Relaxed structures from a DFT study of these cases:
- an N dangling bond (backed by three Si) with S in place of the N near the interface of Si3N4 on Si(111)
- an N dangling bond (backed by three Si) near the interface of Si3N4 on Si(111)

They can include metastable forms and reference structures, such as a clean host or a free molecule. Learned potentials proposed many of the starting structures, and made any amorphous part.

A periodic cell (H24N82SSi172), relaxed in HSE06:
279
Lattice="11.5491 0 0 0 13.3358 0 -0.9832 0.6514 26.3475" pbc="T T T"
Si 1.604 3.403 0.48
Si 7.429 6.5 0.486
Si 11.146 6.683 0.493
Si 3.624 6.929 0.587
Si 1.791 10.186 0.641
Si 11.217 0.323 0.713
Si 5.27 3.594 0.74
Si 5.707 10.226 0.735
Si 3.474 0.195 0.766
Si 9.326 10.234 0.929
Si 9.344 3.393 0.98
Si 7.486 0.184 1.148
Si 1.649 5.694 1.197
Si 11.325 9.005 1.253
Si 7.481 8.852 1.401
Si 3.694 9.114 1.45
Si 1.563 12.398 1.48
Si 3.467 2.385 1.577
Si 7.266 2.478 1.608
Si 9.328 5.663 1.609
Si 5.442 5.759 1.552
Si 5.456 12.422 1.559
Si 11.323 2.419 1.703
Si 9.434 12.425 1.793
Si 1.679 5.695 3.674
Si 11.332 9.018 3.71
Si 7.457 8.987 3.796
Si 3.643 9.063 3.809
Si 3.552 2.392 3.919
Si 7.394 2.425 3.944
Si 9.358 5.715 3.942
Si 5.517 5.752 3.907
Si 1.63 12.4 3.854
Si 5.486 12.422 3.894
Si 11.308 2.388 4.015
Si 9.434 12.396 4.074
Si 1.7 7.912 4.532
Si 3.57 4.622 4.642
Si 9.408 7.955 4.621
Si 3.573 11.279 4.608
Si 7.427 11.256 4.592
Si 1.668 1.258 4.743
Si 5.487 1.298 4.712
Si 9.337 1.308 4.744
Si 7.424 4.628 4.722
Si 11.325 4.632 4.655
Si 5.529 7.964 4.676
Si 11.337 11.21 4.682
Si 1.704 7.914 6.924
Si -0.246 4.609 7.018
Si 3.596 4.602 7.025
Si 9.389 7.945 6.983
Si 5.525 7.963 7.024
Si -0.225 11.272 7.02
Si 3.6 11.281 6.95
Si 7.422 11.284 6.964
Si 1.682 1.272 7.086
Si 5.519 1.295 7.06
Si 9.347 1.285 7.09
Si 7.451 4.619 7.062
Si 1.701 10.148 7.711
Si 9.358 10.18 7.707
Si 1.662 3.509 7.849
Si -0.225 6.829 7.75
Si 3.615 6.814 7.793
Si 7.444 6.847 7.787
Si 5.51 10.193 7.791
Si -0.256 13.512 7.839
Si 3.616 13.475 7.797
Si 5.538 3.516 7.868
Si 9.368 3.497 7.863
Si 7.414 13.492 7.861
Si 1.706 10.182 10.031
Si 9.358 10.182 10.028
Si -0.219 6.817 10.094
Si 7.426 6.832 10.133
Si 3.641 13.466 10.13
Si 1.656 3.513 10.223
Si 9.357 3.472 10.237
Si 3.644 6.787 10.158
Si 5.515 10.194 10.152
Si -0.245 13.549 10.207
Si 5.58 3.511 10.254
Si 7.412 13.485 10.254
Si -0.24 9.081 10.688
Si 3.622 2.36 10.837
Si 9.365 5.736 10.849
Si 3.58 9.028 10.818
Si 7.457 9.064 10.839
Si 1.703 12.394 10.873
Si 9.383 12.367 10.881
Si 1.701 5.753 10.986
Si -0.269 2.435 11.118
Si 5.562 5.727 11.108
Si 5.485 12.365 11.107
Si 7.457 2.344 11.166
Si -0.255 9.085 12.97
Si 3.622 2.355 13.135
Si 3.518 9.056 13.127
Si 9.372 5.79 13.162
Si 7.424 9.078 13.161
Si 9.396 12.348 13.203
Si 1.684 12.451 13.21
Si 1.802 5.804 13.363
Si 5.421 12.327 13.543
Si 7.48 2.302 13.645
Si -0.285 2.56 13.552
Si 5.615 5.738 13.556
Si 9.4 8.03 13.843
Si -0.188 11.25 13.882
Si 1.682 1.364 14.028
Si 1.571 8.071 14.012
Si 5.458 8.098 14.012
Si 7.467 11.248 14.012
Si 3.66 4.485 14.084
Si -0.226 5.019 14.152
Si 3.413 11.129 14.155
Si 9.54 1.059 14.31
Si 5.332 1.219 14.345
Si 7.655 4.648 14.328
N 9.749 8.194 15.549
H 7.643 11.058 15.483
N 5.395 8.715 15.636
N 0.148 11.21 15.622
N 1.968 1.451 15.736
N 3.533 3.892 15.692
N 1.106 8.436 15.724
H 7.16 2.118 15.841
N -0.499 5.84 15.754
N 3.028 10.479 15.801
H 9.449 9.082 15.935
N 9.827 13.56 15.866
N 8.118 4.787 16.017
N 4.79 1.238 16.072
Si -0.336 7.599 16.24
H 6.165 8.4 16.221
Si 3.352 2.25 16.305
Si 1.354 10.108 16.294
H 1.538 0.786 16.381
Si 9.774 4.965 16.592
Si 4.298 9.583 16.625
H -0.333 3.07 16.691
Si -0.597 12.377 16.661
N 10.244 3.32 16.823
N 7.156 2.247 16.85
Si 8.754 13.342 17.218
Si 7.106 3.963 17.251
Si 4.038 4.401 17.276
N 7.032 12.976 17.3
Si 5.944 1.134 17.39
N 5.636 4.648 17.491
H 3.234 7.59 17.499
H 8.328 7.898 17.523
H 3.54 12.443 17.575
N 9.661 11.897 17.68
N 0.639 13.049 17.72
H 2.019 5.452 17.751
N 3.608 8.496 17.769
N 5.214 10.513 17.754
N 3.264 2.888 17.887
N -0.56 8.154 17.937
N 1.053 10.401 18
N 2.974 5.551 18.078
N 9.771 5.778 18.083
Si 6.639 11.451 18.105
H 0.286 0.537 18.198
Si 9.585 2.732 18.293
Si 9.454 7.404 18.32
N 9.349 1.05 18.447
N 3.233 12.19 18.508
N 7.866 10.305 18.613
N 8.138 3.706 18.659
Si 1.566 11.943 18.691
H 9.784 5.259 18.947
N 5.109 1.413 19.018
Si 0.158 9.319 19.004
H 0.044 3.606 19.151
Si 4.459 8.506 19.218
Si 4.444 11.195 19.217
Si 9.271 11.185 19.159
Si 3.733 2.513 19.447
N -0.653 2.93 19.431
N 6.113 8.124 19.408
N 5.895 12.059 19.517
H 7.31 1.046 19.559
Si 3.145 5.521 19.776
Si 7.435 9.123 19.764
H 1.578 1.773 19.922
Si 8.68 0.651 19.96
N 10.458 10.195 19.991
Si 7.709 4.292 20.192
N 3.981 7.065 20.203
Si 5.586 13.585 20.182
N 4.032 4.086 20.317
S 8.893 7.644 20.298
N 1.27 8.97 20.333
N 4.089 9.834 20.282
N 8.592 12.309 20.326
N 6.419 5.435 20.391
N 1.516 11.964 20.425
N 2.407 1.937 20.486
N 1.674 6.13 20.579
Si 5.837 6.955 20.611
N 9.234 4.562 20.933
Si 2.306 7.706 20.879
Si 10.32 3.188 21.008
N 9.161 1.811 21.163
N 6.788 3.243 21.238
Si 5.462 4.305 21.303
N 7.159 9.898 21.256
Si 1.348 10.49 21.347
N 4.369 12.927 21.272
N 6.531 0.694 21.578
Si 2.752 12.518 21.613
Si 7.754 11.498 21.716
N 0.326 3.944 21.762
Si 10.214 10.006 21.773
Si 0.699 5.592 21.917
Si 7.612 1.964 21.977
Si 3.765 9.708 22.076
Si 2.052 1.955 22.206
N 6.202 7.369 22.254
N 2.697 10.952 22.347
N 2.806 8.259 22.409
Si 9.406 5.099 22.51
N 0.152 10.367 22.499
N -0.8 6.2 22.568
Si 6.548 8.984 22.595
N 9.141 11.11 22.576
Si 5.493 13.132 22.575
N 2.402 13.678 22.765
N 5.158 4.917 22.929
N 9.636 8.683 22.858
N 6.591 11.933 23.021
H 2.651 5.513 23.102
N 5.065 9.676 23.103
N 0.579 1.945 23.176
N 3.314 2.679 23.257
N 8.039 5.604 23.313
N 1.729 5.901 23.288
N 9.917 3.632 23.36
Si 6.398 6.101 23.438
Si 0.07 3.549 23.465
N 7.789 1.919 23.676
Si 10.508 7.466 23.701
Si 2.002 7.549 23.806
Si 8.918 9.919 23.816
Si 3.28 1.066 24.026
N 4.945 13.893 24.012
Si 4.357 3.815 24.056
N 7.285 9.539 24.106
Si 5.988 10.716 24.102
N 0.456 8.203 24.171
Si 0.19 9.94 24.175
Si 6.342 1.51 24.568
Si 9.111 2.691 24.57
Si 0.573 1.74 24.887
N 5.564 2.945 24.929
N 10.184 10.208 24.929
Si 8.346 5.727 25.005
H 3.931 7.98 24.998
H 2.039 11.183 24.954
N 0.608 3.518 25.141
N 6.716 6.439 25.191
N 9.692 6.866 25.166
N 2.994 7.649 25.196
N 10.342 1.494 25.338
H 6.239 3.627 25.269
N 1.141 10.834 25.256
H 10.166 11.143 25.315
H 4.98 12.302 25.259
N 2.14 1.01 25.378
N 3.849 4.671 25.433
H 3.358 5.552 25.352
N 5.119 11.305 25.422
N 8.534 4.054 25.576
H 7.658 13.304 25.61
H 8.143 11.271 25.84
N 7.057 0.739 25.862
